Computed values

Mo(CH2CHCHCH2)3* dissociation to Mo(CH2CHCHCH2)2(CH2CHCCH2)* + H* on NH/Mo(110) with 9.1 NH species/nm² (1.75 nm² cell) was studied in rev-vdW-DF2 (remark: this method missed its lab check on clean surfaces' barriers; an adsorbed state may be short-lived; the layer has a lower arrangement that the search missed), where its activation energy from the adsorbed reactant equals 0.54 eV. Within RPBE//rev-vdW-DF2, the reaction Ru(cymene)(chd)* → Ru(cymene)* + chd* on Ru(0001) precovered with 7.5 O per nm² (1.59 nm² cell, chd: 1,3-cyclohexadiene, cymene: p-cymene) (remark: includes a transfer of charge that depends on the cell, and is probably overstated; the path may rise further; only an estimate, as no saddle converged) is found to have an activation energy from the adsorbed reactant of 1.39 eV. the reaction cyclo[CH2CH2CHCHCH]* → CpH* + H* on Al/Cu-terminated η2-CuAl(001) (axes b < c < a) was studied in RPBE//rev-vdW-DF2, where its activation energy from the adsorbed reactant equals 1.20 eV. the reaction Mo(N(CH3)2)4* → Mo(CH3NCH2)(N(CH3)2)3* + H* on Si-terminated tetragonal MoSi2(112) precovered with 3.6 N(CH3)2 per nm² (1.65 nm² cell) was studied in rev-vdW-DF2 (remark: this method missed its lab check on clean surfaces' barriers), where its activation energy from the adsorbed reactant equals 1.04 eV and its apparent activation energy relative to the gas-phase reactant equals 0.30 eV. the reaction OCCH2CC(O)O* → CCH2CC(O)O* + O* on Ir(100) was studied in optB88-vdW//rev-vdW-DF2 (remark: the same calculation in rev-vdW-DF2 missed its lab check), where its activation energy from the adsorbed reactant equals 1.07 eV. Within r2SCAN+rVV10//rev-vdW-DF2, the reaction Cu(dmap)2* → Cu(dmap)* + dmap* on Al-terminated θ-CuAl2(001) precovered with 2.7 CH3CH(CH2)CH3 per nm² (1.83 nm² cell, dmap: 1-dimethylamino-2-propoxide) (remark: the same calculation in rev-vdW-DF2 missed its lab check on clean surfaces' barriers; the surface itself rearranges; the layer rearranges into a higher form than its reference, and a lower one may exist; the search may have missed a lower arrangement of the layer) is found to have an activation energy from the adsorbed reactant of 0.10 eV. the reaction Sc(Me-amd)Cp2* → Sc(cyclo[CCHCHCHCH])(Me-amd)(Cp)* + H* on Al/Sc-terminated Al3Sc(111) precovered with 2.0 Me-amd per nm² (2.03 nm² cell, Me-amd: N,N'-dimethylacetamidinate) was studied in rev-vdW-DF2 (remark: this method missed its lab check on clean surfaces' barriers), where its activation energy from the adsorbed reactant equals 1.28 eV. Within RPBE//rev-vdW-DF2, the surface reaction SiH2OC(CH3)(CHC(CH3)(O))_ads → acac_ads + SiH2_ads on Rh(100) (acac: acetylacetonate) (remark: the saddle is mainly another motion than the bond's breaking; a reactant or product has no intact minimum; further bonds break past the saddle) is found to have an activation energy from the adsorbed reactant of 0.09 eV.